Computed values

When P42/mnm MgF2(101) on R-3c IrF3(11-20) is calculated with r2SCAN+rVV10 with HSE06 band edges, the valence band offset ΔEv (positive if lower in IrF3) is -4.00 eV and the conduction band offset ΔEc (positive if lower in IrF3) is 2.41 eV.
When Pmc21 ScAlN2(110) [wurtzite (10-10)] on Fd-3m Ge(110) is calculated with r2SCAN+rVV10 with HSE06 band edges, the valence band offset ΔEv (positive if lower in Ge) is -2.53 eV and the conduction band offset ΔEc (positive if lower in Ge) is 1.01 eV.
When the cadmium selenide (110) (F-43m)/copper aluminum ditelluride (110) (I-42d) heterojunction, fit 4 is calculated with r2SCAN+rVV10 with HSE06 band edges (remark: this method missed its lab check), the valence band offset ΔEv (positive if lower in CuAlTe2) is -0.73 eV and the conduction band offset ΔEc (positive if lower in CuAlTe2) is -1.45 eV.
We ran r2SCAN+rVV10 with HSE06 band edges on the silver indium selenide (110) (I-42d)/barium calcium tungstate (112) (I4/m) heterojunction and found that its valence band offset ΔEv (positive if lower in Ba2CaWO6) is 2.52 eV and its conduction band offset ΔEc (positive if lower in Ba2CaWO6) is -0.84 eV.
We ran r2SCAN+rVV10 with HSE06 band edges on the lutetium nitride (100) (Fm-3m)/magnesium carbonate (10-14) (R-3c) heterojunction and found that its valence band offset ΔEv (positive if lower in MgCO3) is 4.71 eV and its conduction band offset ΔEc (positive if lower in MgCO3) is -1.38 eV.
When the aluminum fluoride (11-20) (R-3c)/Ba3As14(010) (P21/c) heterojunction is calculated with r2SCAN+rVV10 with HSE06 band edges, the valence band offset ΔEv (positive if lower in Ba3As14) is -6.78 eV and the conduction band offset ΔEc (positive if lower in Ba3As14) is 2.21 eV.
We ran r2SCAN+rVV10 on the copper(I) bromide (110) (F-43m)/InGaP2(100) (P-4m2) [zincblende (110)] heterojunction, fit 3 (remark: this method missed its lab check) and found that its valence band offset ΔEv (positive if lower in InGaP2) is 0.92 eV and its conduction band offset ΔEc (positive if lower in InGaP2) is 0.41 eV.
We ran r2SCAN+rVV10 with HSE06 band edges on the copper aluminum ditelluride (001) (I-42d)/AgIn5Se8(001) (P-42m) heterojunction and found that its valence band offset ΔEv (positive if lower in AgIn5Se8) is -0.37 eV and its conduction band offset ΔEc (positive if lower in AgIn5Se8) is 0.56 eV.
When the zinc sulfide (10-10) (P63mc) [4H polytype]/strontium disulfide (100) (I4/mcm) heterojunction is calculated with r2SCAN+rVV10 with HSE06 band edges, the valence band offset ΔEv (positive if lower in SrS2) is -1.37 eV and the conduction band offset ΔEc (positive if lower in SrS2) is -0.31 eV.
We ran r2SCAN+rVV10 with HSE06 band edges on the bismuth oxybromide (001) (P4/nmm)/zinc indium selenide (100) (I-4) heterojunction and found that its valence band offset ΔEv (positive if lower in ZnIn2Se4) is -0.80 eV.
When F-43m AlP(100) on C2/c Bi2Ti4O11(100) is calculated with r2SCAN+rVV10 with HSE06 band edges, the valence band offset ΔEv (positive if lower in Bi2Ti4O11) is 2.09 eV and the conduction band offset ΔEc (positive if lower in Bi2Ti4O11) is 0.80 eV.
We ran r2SCAN+rVV10 with HSE06 band edges on the aluminum arsenide (110) (F-43m)/manganese titanate (01-12) (R-3) heterojunction and found that its valence band offset ΔEv (positive if lower in MnTiO3) is 1.71 eV and its conduction band offset ΔEc (positive if lower in MnTiO3) is 0.34 eV.
When the zirconia(100) (Pca21)/calcium manganite (010) (Pnma) heterojunction is calculated with r2SCAN+rVV10 with HSE06 band edges, the valence band offset ΔEv (positive if lower in CaMnO3) is -1.40 eV and the conduction band offset ΔEc (positive if lower in CaMnO3) is 2.19 eV.
We ran r2SCAN+rVV10 with HSE06 band edges on the AlGaN2(010) (Pmc21) [wurtzite (10-10)]/scandium oxide (100) (Ia-3) heterojunction and found that its valence band offset ΔEv (positive if lower in Sc2O3) is 1.03 eV and its conduction band offset ΔEc (positive if lower in Sc2O3) is -0.26 eV.
When P-4m2 AlInAs2(100) [zincblende (110)] on R-3m KSmS2(10-14) is calculated with r2SCAN+rVV10 with HSE06 band edges (remark: 4f levels left out), the valence band offset ΔEv (positive if lower in KSmS2) is 1.59 eV and the conduction band offset ΔEc (positive if lower in KSmS2) is -0.10 eV.
We ran r2SCAN+rVV10 with HSE06 band edges on the antimony selenide (100) (Pnma)/calcium metaborate (001) (Pbcn) heterojunction and found that its valence band offset ΔEv (positive if lower in CaB2O4) is 1.95 eV and its conduction band offset ΔEc (positive if lower in CaB2O4) is -3.93 eV.
We ran r2SCAN+rVV10 with HSE06 band edges on the copper(I) iodide (11-20) (P63mc)/chromium sulfide bromide (001) (Pmmn) heterojunction and found that its valence band offset ΔEv (positive if lower in CrSBr) is 0.98 eV and its conduction band offset ΔEc (positive if lower in CrSBr) is 1.84 eV.
We ran r2SCAN+rVV10 with dielectric-dependent hybrid r2SCAN band edges on I-42d MgSiAs2(110) on I-42d AgAlSe2(110), fit 2 (remark: this method missed its lab check) and found that its valence band offset ΔEv (positive if lower in AgAlSe2) is 0.76 eV and its conduction band offset ΔEc (positive if lower in AgAlSe2) is -0.04 eV.
We ran r2SCAN+rVV10 with HSE06 band edges on the gallium arsenide (110) (F-43m)/InGaAs2(100) (P-4m2) [zincblende (110)] heterojunction, fit 3 (remark: this method missed its lab check) and found that its valence band offset ΔEv (positive if lower in InGaAs2) is -0.10 eV and its conduction band offset ΔEc (positive if lower in InGaAs2) is 0.65 eV.
When the NaMgAs(001) (P4/nmm)/strontium zinc oxide (100) (Pnma) heterojunction is calculated with r2SCAN+rVV10 with HSE06 band edges, the valence band offset ΔEv (positive if lower in SrZnO2) is 1.76 eV and the conduction band offset ΔEc (positive if lower in SrZnO2) is -0.34 eV.
When the RbHoS2(10-14) (R-3m)/barium zinc oxysulfide (010) (Cmcm) heterojunction is calculated with r2SCAN+rVV10 with HSE06 band edges (remark: 4f levels left out), the valence band offset ΔEv (positive if lower in BaZnOS) is 0.23 eV and the conduction band offset ΔEc (positive if lower in BaZnOS) is 0.00 eV.
We ran r2SCAN+rVV10 with HSE06 band edges on the magnesium telluride (10-10) (P63mc)/LaCuO2(01-12) (R-3m) heterojunction and found that its valence band offset ΔEv (positive if lower in LaCuO2) is 0.53 eV and its conduction band offset ΔEc (positive if lower in LaCuO2) is -0.17 eV.
We ran r2SCAN+rVV10 with HSE06 band edges on the Ca3VN3(100) (Cmcm)/holmium oxide (100) (Ia-3) heterojunction (remark: 4f levels left out) and found that its valence band offset ΔEv (positive if lower in Ho2O3) is 2.91 eV and its conduction band offset ΔEc (positive if lower in Ho2O3) is -0.72 eV.
We ran r2SCAN+rVV10 with HSE06 band edges on the tantalum pentoxide (111) (C2/c)/CaZnF4(112) (I41/a) heterojunction and found that its valence band offset ΔEv (positive if lower in CaZnF4) is 2.58 eV and its conduction band offset ΔEc (positive if lower in CaZnF4) is -0.56 eV.